Formula  Space group  Case  Theory  CBM depth below vacuum [eV]  measured
ordered SnS$_{1.5}$Se$_{0.5}$  C2/m  two-dimensional structure, N = 2 layers  PBEsol+D3(BJ)  5.20  -
beta-zinc pyrovanadate  -  (110) face, 15.1 Å thick layer  PW91  4.96  -
Ca$_{3}$CdO$_{4}$  P4/mmm  (110) face, 11.9 Å thick layer  PBE  1.75  -
WSSe  P-3m1  sheet, 4 layers  LDA  3.88  -
Sr$_{2}$HfSiO$_{6}$  Fm$\bar{3}$m  (110) face, 5.5 Å thick layer  PBEsol  3.21  -
GeSi$_{2}$  Imm2  (010) face, 17.7-Å-thick slab passivated with hydrogen  PBE  3.74  -
GaAl2P2As  Imm2  (010) surface, 9.8 Å film  HSE06@PBE  4.26  -
B1 magnesium oxide  -  (110) face, 12.0 Å thick layer  PBE0@PBE  2.01  MgO (Fm-3m): electron affinity = 1 eV
ordered InP$_{0.5}$As$_{0.5}$  P3m1  (11$\bar{2}$0) face, 8.4 Å thick layer  BLYP  3.73  -
BiSbSeTe$_{2}$  -  neutral antisite bismuth on the antimony sublattice (BiSb) in a sheet, 20-atom supercell  HSE06  4.44  -
TiSiC$_{2}$  P3m1  (11$\bar{2}$0) face, 4.9 Å thick layer  r²SCAN  3.74  -
monoclinic HfO2  P21/c  (010) surface, 10.3 Å film  r²SCAN  1.51  HfO2 (phase not stated): electron affinity = 2.7 eV